[r2SCAN+rVV10] Pb₄S₃Se (space group R-3m, no. 166), neutral S-site vacancy (V_S) (site 2 of 2), 32-site supercell, all Δμ = 0 relative to the elemental phases: ΔEf = 2.69 eV
[PBEsol] Cs₂Au₂SnS₄ (space group C2/c, no. 15), Bi-on-Sn substitution (Bi_Sn), on 1 of 4 sublattice sites (remark: doubtful: the moment doesn't fit the electron count, so bands are partly filled on this k-mesh): net spin magnetic moment per cell = 0.883 μB, maximum site-projected spin moment = 0.121 μB
[PBEsol] LaZnSi (space group I-4m2, no. 119), (100) slab, 4.2 Å thin film: VBM depth below vacuum = 2.95 eV
[SOGGA] TiFeIrIn (space group F-43m, no. 216), Pd-on-Ir substitution (Pd_Ir), on 1 of 8 sublattice sites: density of states N(E) averaged over approximately EF ± 0.4 eV = 0.465 states/eV per atom, spin polarisation of the electronic states near the Fermi level = 4.10 %, net spin magnetic moment per cell = 0.672 μB, maximum site-projected spin moment = 0.627 μB
[r2SCAN] AgCu₆Ge (space group Amm2, no. 38): computed band gap Eg = 0.00 eV
[PBEsol] CrTi₂ZrN₄ (space group P4/mmm, no. 123), Sn-on-Zr substitution (Sn_Zr), on 1 of 4 sublattice sites (remark: doubtful): net spin magnetic moment per cell = 9.331 μB
[MACE-MPA-0 (machine-learned potential)] YZr₄O₉ (space group P1, no. 1), neutral O-site vacancy (V_O) (site 9 of 9), 28-site supercell, all Δμ = 0 relative to the elemental phases: ΔEf = 6.95 eV
[LDA] TaPd₂Cu (space group I4/mmm, no. 139), (100) slab, 7.7 Å thin film (remark: doubtful: it includes the strain energy of another functional's geometry): surface energy γ = 2.59 J/m^2
[r2SCAN] Co₂Ni (space group I4₁/amd, no. 141), (001) slab, 10.3 Å thin film (remark: doubtful: it includes the strain energy of another functional's geometry): surface energy γ = 2.43 J/m^2
[PBEsol] LiMoOsAl (space group F-43m), (110) surface, 10.6 Å film: surface energy γ = 2.52 J/m^2
[PBEsol] YCoRuGe₂ (space group I-4m2, no. 119): incompressibility = 147 GPa
[PBEsol] Ag₅Cu₄ (space group Fmmm, no. 69), (010) slab, 4.0 Å thin film: computed band gap Eg = 0.00 eV
[r2SCAN] HfTiIr₄Zn₂ (space group P4/mmm, no. 123), Mn-on-Ti substitution (Mn_Ti), on 1 of 4 sublattice sites: lattice parameter a = 4.354 Å, c-axis length = 6.193 Å, ⟨dNN⟩ (dopant site, 8-fold coordination) = 2.634 Å, volume change per atom = -0.342 %
[r2SCAN] Mn₃GaC (space group R-3m, no. 166), Si-on-Ga substitution (Si_Ga), on 1 of 7 sublattice sites: ΔE_sub = 0.62 eV
[PBEsol] CaCo₄In₆ (space group I-42m, no. 121), (001) slab, 4.8 Å thin film: density of states N(E) averaged over approximately EF ± 0.2 eV = 1.345 states/eV per atom, spin polarisation of the electronic states near the Fermi level = -52.71 %, maximum site-projected spin moment = 1.157 μB
[HSE06] Sc₅Cu₂ (space group C2/c, no. 15), neutral Sc-site vacancy (V_Sc) (next to 4 Cu and 8 Sc), 28-atom supercell, Sc-rich conditions (remark: doubtful: it includes the strain energy of another functional's geometry): ΔEf = 1.70 eV